{"formula": "MgZn₄HgSe₄Te₂", "sg": "Cm, #8", "xc": "r²SCAN", "harmonic average of the effective mass of holes over crystal directions [m_0]": 0.268, "max. Γ phonon freq. (computed cell) [cm⁻¹]": 257.8, "ΔH_mix relative to MgZn₅Se₄Te₂ (P31m) and MgHg₅Se₄Te₂ (P31m) [meV atom⁻¹]": 5.595}
{"formula": "HfTi₂GeC₄", "sg": "P3m1, #156", "xc": "GLLB-SC", "remark": "doubtful", "harmonic average of the effective mass of holes over crystal directions [m_0]": 1.462}
{"formula": "potassium thallium indium iodide K₃Tl₂InI₆", "sg": "Cm, #8", "xc": "r²SCAN", "harmonic average of the effective mass of holes over crystal directions [m_0]": 1.578, "max. Γ phonon freq. (computed cell) [cm⁻¹]": 110.8, "ΔH_mix relative to KTlI₂ (R3m) and KInI₂ (R3m) [meV atom⁻¹]": -0.016}
{"formula": "BaSrAg₂PAs", "sg": "Imm2, #44", "xc": "EV93", "harmonic average of the effective mass of holes over crystal directions [m_0]": 0.088}
{"formula": "lithium calcium arsenide LiCaAs", "sg": "P4/nmm, #129", "xc": "MS-B86bl", "remark": "doubtful", "harmonic average of the effective mass of holes over crystal directions [m_0]": 1.309}
{"formula": "gallium aluminum sulfide GaAlS₃", "sg": "R3c, #161", "xc": "LDA", "harmonic average of the effective mass of holes over crystal directions [m_0]": 0.589}
{"formula": "silver metaborate", "sg": "I4̄2d, #122", "xc": "HSE06", "remark": "doubtful", "harmonic average of the effective mass of holes over crystal directions [m_0]": 2.038}
{"formula": "YLuPBiO₈", "sg": "I4̄m2, #119", "xc": "r²SCAN", "remark": "doubtful", "harmonic average of the effective mass of holes over crystal directions [m_0]": 6.159}